DFT results

- Mg2SbAs3 (Cmc21): PBEsol mean electron mass 0.36 m_e
- PbBi2S4 (R-3m): GAM mean electron mass 0.27 m_e
- ferroelectric KDP: HSE06+BSE binding energy of the lowest direct exciton 1.478 eV, refractive index at 589 nm with excitons 1.555; vs experiment: KH2PO4 (tetragonal, I-42d): refractive index 1.5095 (at 589 nm, single value)
- Sc6O (P-31m), -2.4% biaxial strain in the (0001) plane: r²SCAN volume 20.4 Å³/atom